First-principles data

Calculations on a C atom (bonded to H and C, and to Ti of the surface; one of 2 alike) of intact adsorbed C2H2 on clean (100) surface of TiN (coverage 0.86 per nm²) with r2SCAN on r2SCAN+rVV10 geometries yield a C Bader charge (ground state) of -0.51 e, a Bader charge on C in the core-hole state, including the charge of the hole of -1.30 e and a core-hole-induced increase in the adsorbate's Bader electron count (overestimates CT) of 0.78.
With r2SCAN on r2SCAN+rVV10 geometries, we obtain for a C atom (in CHO2; bonded to H and 2 O) of reacted HCOOH (split into CHO2 (on Ti) and H (on O)) on bare rutile TiO2(110) (coverage 0.87 per nm²) (remark: other products may be lower) a C Bader charge (ground state) of 1.64 e.
Calculations on a C atom (bonded to 3 H and C; one of 2 alike) of intact adsorbed iPrOH on bare InP(110) (coverage 0.68 per nm²) with r2SCAN on r2SCAN+rVV10 geometries yield a C Bader charge (ground state) of -0.03 e, a Bader charge on C in the core-hole state, including the charge of the hole of -1.14 e, a core-hole-induced increase in the adsorbate's Bader electron count (overestimates CT) of 0.12 and a CLS_max − CLS_min for C 1s over like atoms (initial state) of 0.05 eV.
With r2SCAN on r2SCAN+rVV10 geometries, we obtain for a C atom (in C8H20N2OTa; bonded to 3 H and C; one of 5 alike) of the adsorbed product of the step O-Ta(NtBu)(NEt2)2* + H2O → O-Ta(NtBu)(NEt2)(OH)* + HNEt2 (earlier: Ta(NtBu)(NEt2)3 binds at O-H and loses NEt2 as HNEt2) on hydroxylated hexagonal La2O3(0001), with 10.0 OH per nm² (coverage 0.83 per nm²) (remark: one of several forms of this termination; the surface is metastable, as it has a lower form; the product may have lower forms) a C Bader charge (ground state) of -0.05 e and a CLS_max − CLS_min for C 1s over like atoms (initial state) of 0.57 eV.
Calculations on S substituting for C paired with vanadium substituting for Si in 4H-silicon carbide (4H polytype, charge +3, on the C site with 4 Si at 1.89 Å and the Si site with 4 C at 1.88 to 1.89 Å, atom: C with 3 Si at 1.89 to 1.92 Å and 1 V at 1.90 Å, 1.9 Å from the defect) with r²SCAN yield a net Bader charge on C in the ground state of -2.27 e and a defect-induced change in the Bader charge on carbon of 0.46 e.
With r2SCAN on r2SCAN+rVV10 geometries, we obtain for a C atom (bonded to H and 2 C, and to Ru of the surface; C-C 1.43 to 1.46 Å, C-surface Ru 2.22 Å) of intact adsorbed Ru(acac)3 on adsorbate-free Ru(0001) (coverage 0.63 per nm²) (remark: partly dissociated, with a bond stretched by over 18%) a C Bader charge (ground state) of -0.17 e, a Bader charge on C in the core-hole state, including the charge of the hole of -1.22 e and a core-hole-induced increase in the adsorbate's Bader electron count (overestimates CT) of 0.78.
With r²SCAN, we obtain for C bound to the V vacancy in hexagonal vanadium disilicide (P6_222, no. 180) (C next to 4 Si and 1 V) a C Bader charge of -2.68 e and a QTAIM atomic basin volume of C of 13.9 Å3.
With r2SCAN on r2SCAN+rVV10 geometries, we obtain for a C atom (in C12H9Co2O6; bonded to 4 C) of reacted dicobalt hexacarbonyl tert-butylacetylene (split into C12H9Co2O6 (on Pt) and H (on Pt)) on adsorbate-free Pt(111) (coverage 0.94 per nm²) (remark: other products may be lower) a C Bader charge (ground state) of 0.10 e, a Bader charge on C in the core-hole state, including the charge of the hole of -0.97 e and a core-hole-induced increase in the adsorbate's Bader electron count (overestimates CT) of 0.79.
With r2SCAN on r2SCAN+rVV10 geometries, we obtain for a C atom (in a molecule with no bond to the surface; bonded to 3 H and C; one of 3 alike) of intact adsorbed GaEt3 on bare CoSi2(111) slab whose topmost trilayer is Si–Co–Si (coverage 0.91 per nm²) (remark: at best metastable, as a reacted form is lower) a C Bader charge (ground state) of 0.06 e, a Bader charge on C in the core-hole state, including the charge of the hole of -1.07 e and a core-hole-induced increase in the adsorbate's Bader electron count (overestimates CT) of 0.38.
Calculations on a C atom (bonded to H, 2 C and Mg; one of 5 alike) of adsorbed MgCp2 (with a ligand detached from its metal) on clean (110) surface of NiAl (coverage 1.08 per nm²) with r2SCAN on r2SCAN+rVV10 geometries (remark: partly dissociated, with a bond stretched by over 18%) yield a C Bader charge (ground state) of -0.28 e, a Bader charge on C in the core-hole state, including the charge of the hole of -1.32 e, a core-hole-induced increase in the adsorbate's Bader electron count (overestimates CT) of 0.50 and a CLS_max − CLS_min for C 1s over like atoms (initial state) of 0.12 eV.
With r2SCAN on r2SCAN+rVV10 geometries, we obtain for a C atom (bonded to 3 H and C, and to Ti of the surface; one of 2 alike) of intact adsorbed Ti(OiPr)4 on bare, unpassivated (001) surface of the C54 polymorph of TiSi2 (coverage 0.64 per nm²) (remark: the thin slab distorts; the surface is metastable, as it has a lower form) a C Bader charge (ground state) of -0.06 e, a Bader charge on C in the core-hole state, including the charge of the hole of -1.11 e and a core-hole-induced increase in the adsorbate's Bader electron count (overestimates CT) of 0.47.
With r2SCAN on r2SCAN+rVV10 geometries, we obtain for a C atom (in C8H21N2Si; bonded to N and 3 C; C-N 1.48 Å, C-C 1.53 Å) of reacted SiH2(NHtBu)2 (split into C8H21N2Si (on Si) and H (on Si)) on bare Si(100), with buckled dimers (p(2×2)) (coverage 0.42 per nm²) (remark: other products may be lower) a C Bader charge (ground state) of 0.44 e, a Bader charge on C in the core-hole state, including the charge of the hole of -0.69 e and a core-hole-induced increase in the adsorbate's Bader electron count (overestimates CT) of 0.28.
With r2SCAN on r2SCAN+rVV10 geometries, we obtain for a C atom (bonded to H, O and 2 C) of intact adsorbed AlMe2(OiPr) on clean cubic TaN(100) in a distorted geometry (coverage 0.65 per nm²) (remark: the thin slab distorts; the surface is metastable, as it has a lower form; the hole is probably overscreened in this small cell) a Bader charge on C in the core-hole state, including the charge of the hole of -0.57 e and a core-hole-induced increase in the adsorbate's Bader electron count (overestimates CT) of 0.36.
Calculations on a C atom (bonded to O and Co; one of 4 alike) of intact adsorbed dicobalt hexacarbonyl tert-butylacetylene on Ir(111) slab with a p(2×2) array of O adatoms in threefold fcc positions (¼ monolayer) (coverage 0.98 per nm²) with r2SCAN on r2SCAN+rVV10 geometries (remark: at best metastable, as a reacted form is lower) yield a C Bader charge (ground state) of 1.01 e and a CLS_max − CLS_min for C 1s over like atoms (initial state) of 0.09 eV.
Calculations on a C atom (in C3H7O; bonded to 3 H and C; one of 2 alike) of reacted iPrOH (split into C3H7O (on Ta) and H (on Ta)) on bare Ta(110) (coverage 0.81 per nm²) with r2SCAN on r2SCAN+rVV10 geometries (remark: other products may be lower) yield a C Bader charge (ground state) of 0.01 e, a Bader charge on C in the core-hole state, including the charge of the hole of -1.15 e and a core-hole-induced increase in the adsorbate's Bader electron count (overestimates CT) of 0.34.
Calculations on a C atom (bonded to 3 H and C; one of 4 alike) of intact adsorbed Hf(OEt)4 on amorphous SiO2 with 4.1 OH groups/nm² (coverage 0.34 per nm²) with r2SCAN on r2SCAN+rVV10 geometries (remark: one small patch, and a learned potential made the glass; the surface is metastable, as it has a lower form; at best metastable, as a reacted form is lower) yield a C Bader charge (ground state) of 0.06 e, a Bader charge on C in the core-hole state, including the charge of the hole of -1.10 e, a core-hole-induced increase in the adsorbate's Bader electron count (overestimates CT) of 0.05 and a CLS_max − CLS_min for C 1s over like atoms (initial state) of 0.19 eV.
With r2SCAN on r2SCAN+rVV10 geometries, we obtain for a C atom (bonded to 2 O, and to N of the surface) of intact adsorbed CO2 on clean β-Si3N4(0001) slab (coverage 0.67 per nm²) (remark: the surface is metastable, as it has a lower form; less sure, as electrons probably drifted into a level that the hole pulls down) a Bader charge on C in the core-hole state, including the charge of the hole of 0.65 e and a core-hole-induced increase in the adsorbate's Bader electron count (overestimates CT) of 1.26.
With r²SCAN, we obtain for C_i diffusion in cubic TiCo (Pm-3m, no. 221) (at the highest saddle for diffusion in three dimensions, C next to 3 Co and 4 Ti, host Co displaced off the lattice sites) (remark: run without spin, though r2SCAN and PBEsol would make the crystal ferromagnetic) a C Bader charge of -1.56 e and a QTAIM atomic basin volume of C of 10.7 Å3.
With r2SCAN on r2SCAN+rVV10 geometries, we obtain for a C atom (in C9H17N2Zr; bonded to H, 2 C and Zr; one of 5 alike) of reacted ZrCp(NMe2)3 (split into C9H17N2Zr (on Al and N) and C2H6N (on Al)) on bare AlN(10-10) (coverage 0.59 per nm²) (remark: other products may be lower) a C Bader charge (ground state) of -0.23 e, a Bader charge on C in the core-hole state, including the charge of the hole of -1.28 e, a core-hole-induced increase in the adsorbate's Bader electron count (overestimates CT) of 0.26 and a CLS_max − CLS_min for C 1s over like atoms (initial state) of 0.21 eV.
With r2SCAN on r2SCAN+rVV10 geometries, we obtain for a C atom (in C4H13AlNO; bonded to 3 H and N; one of 2 alike) of the adsorbed product of the step O-AlH2(NEtMe2)* + H2O → O-AlH(OH)(NEtMe2)* + H2 (earlier: AlH3(NEtMe2) binds at O-H and loses H as H2) on hydroxylated α-Al2O3(0001) (15.3 bridging OH/nm²) (coverage 0.73 per nm²) (remark: the product may have lower forms) a C Bader charge (ground state) of 0.26 e, a Bader charge on C in the core-hole state, including the charge of the hole of -0.80 e, a core-hole-induced increase in the adsorbate's Bader electron count (overestimates CT) of 0.09 and a CLS_max − CLS_min for C 1s over like atoms (initial state) of 0.06 eV.
With r²SCAN, we obtain for C bound to the P vacancy in hexagonal molybdenum phosphide (P-6m2, no. 187) (C next to 6 Mo) a C Bader charge of -1.22 e and a QTAIM atomic basin volume of C of 11.5 Å3.
With r2SCAN on r2SCAN+rVV10 geometries, we obtain for a C atom (bonded to 2 H, O and C; C-O 1.46 Å, C-C 1.50 Å) of intact adsorbed Si(OEt)4 on fluorinated monoclinic HfO2(-111) with a surface F density of 18.3 × 10¹⁴ cm⁻² (coverage 0.76 per nm²) (remark: the surface is metastable, as it has a lower form; a bond of the surface opens) a C Bader charge (ground state) of 0.43 e, a Bader charge on C in the core-hole state, including the charge of the hole of -0.58 e and a core-hole-induced increase in the adsorbate's Bader electron count (overestimates CT) of 0.06.
Calculations on a C atom (in CH3; bonded to 3 H, and to 3 Cu of the surface) of the adsorbed product of the step AlMe3 → AlMe2* + Me* on adsorbate-free Cu(111) (coverage 1.14 per nm²) with r2SCAN on r2SCAN+rVV10 geometries (remark: the product may have lower forms) yield a C Bader charge (ground state) of -0.47 e, a Bader charge on C in the core-hole state, including the charge of the hole of -1.19 e and a core-hole-induced increase in the adsorbate's Bader electron count (overestimates CT) of 0.65.
With r2SCAN on r2SCAN+rVV10 geometries, we obtain for a C atom (bonded to H and 2 C, and to 2 Mo of the surface; one of 2 alike) of intact adsorbed (benzene)(1,3-cyclohexadiene)ruthenium on adsorbate-free Mo(110) (coverage 0.89 per nm²) (remark: partly dissociated, with a bond stretched by over 18%) a C Bader charge (ground state) of -0.29 e, a Bader charge on C in the core-hole state, including the charge of the hole of -1.10 e, a core-hole-induced increase in the adsorbate's Bader electron count (overestimates CT) of 0.80 and a CLS_max − CLS_min for C 1s over like atoms (initial state) of 0.06 eV.
With r²SCAN, we obtain for a C–Mg defect pair (C_N–Mg_B) in hexagonal boron nitride (at the measured lattice, charge 0, atom: C with 2 B at 1.47 Å and 1 Mg at 2.11 Å, part of the defect) a net Bader charge on C in the ground state of -1.66 e.
Calculations on an additional C atom in a-Ta75Si25 (in one cell, at the highest saddle of the easiest endless path, with nearby atoms Ta 2.02, Ta 2.05, Ta 2.11, Ta 2.30, Ta 2.33 Å away) with r²SCAN (remark: a learned potential made the glass) yield a q_Bader(C) of -1.71 e, an approximate partial atomic volume of carbon of 8.7 Å3 and a largest shift in a host atom's position (one tantalum atom) of 0.43 Å.
Calculations on a C atom (in C5HF6O2; bonded to H and 2 C) of reacted hexafluoroacetylacetone (enol) (split into C5HF6O2 (on In) and H (on O)) on hydroxylated bixbyite In2O3(111), with 3.4 bridging OH per nm² (coverage 0.56 per nm²) with r2SCAN on r2SCAN+rVV10 geometries (remark: other products may be lower) yield a C Bader charge (ground state) of 0.11 e, a Bader charge on C in the core-hole state, including the charge of the hole of -1.25 e and a core-hole-induced increase in the adsorbate's Bader electron count (overestimates CT) of 0.22.
Calculations on a C atom (bonded to 3 C, and to Ru of the surface) of intact adsorbed (2,4-dimethylpentadienyl)(ethylcyclopentadienyl)ruthenium on clean (110) surface of RuAl (coverage 1.00 per nm²) with r2SCAN on r2SCAN+rVV10 geometries (remark: partly dissociated, with a bond stretched by over 18%) yield a C Bader charge (ground state) of -0.09 e, a Bader charge on C in the core-hole state, including the charge of the hole of -1.20 e and a core-hole-induced increase in the adsorbate's Bader electron count (overestimates CT) of 0.90.
Calculations on a C atom (in C9H21O3Ti; bonded to 3 H and C; one of 6 alike) of reacted Ti(OiPr)4 (split into C9H21O3Ti (on O and Zr) and C3H7O (on Zr)) on clean (-111)-oriented monoclinic ZrO2 surface (coverage 0.56 per nm²) with r2SCAN on r2SCAN+rVV10 geometries (remark: other products may be lower) yield a C Bader charge (ground state) of 0.04 e, a Bader charge on C in the core-hole state, including the charge of the hole of -1.10 e, a core-hole-induced increase in the adsorbate's Bader electron count (overestimates CT) of 0.12 and a CLS_max − CLS_min for C 1s over like atoms (initial state) of 0.31 eV.
With r2SCAN on r2SCAN+rVV10 geometries, we obtain for a C atom (in C2H5; bonded to 2 H and C, and to Si of the surface) of reacted GaEt3 (split into C4H10Ga (on Ge) and C2H5 (on Si)) on pristine Si0.5Ge0.5(100) with buckled dimers in a p(2×2) arrangement (coverage 0.82 per nm²) (remark: one random arrangement of the alloy; other products may be lower) a C Bader charge (ground state) of -0.68 e, a Bader charge on C in the core-hole state, including the charge of the hole of -1.36 e and a core-hole-induced increase in the adsorbate's Bader electron count (overestimates CT) of 0.25.
Calculations on a C atom (in C2H5N; bonded to 2 H and N, and to Rh of the surface) of the adsorbed product of the step NMe2* → MeN=CH2* + H* (earlier: NMe2 is adsorbed alone) on adsorbate-free Rh(111) (coverage 1.01 per nm²) with r2SCAN on r2SCAN+rVV10 geometries (remark: the product may have lower forms) yield a C Bader charge (ground state) of 0.26 e, a Bader charge on C in the core-hole state, including the charge of the hole of -0.70 e and a core-hole-induced increase in the adsorbate's Bader electron count (overestimates CT) of 0.83.
Calculations on a C atom (in CH3; bonded to 3 H, and to 3 Co of the surface) of the adsorbed product of the step GaMe3 → GaMe2* + Me* on adsorbate-free Co(0001) (coverage 1.19 per nm²) with r2SCAN on r2SCAN+rVV10 geometries (remark: the product may have lower forms) yield a C Bader charge (ground state) of -0.50 e, a Bader charge on C in the core-hole state, including the charge of the hole of -1.22 e and a core-hole-induced increase in the adsorbate's Bader electron count (overestimates CT) of 0.66.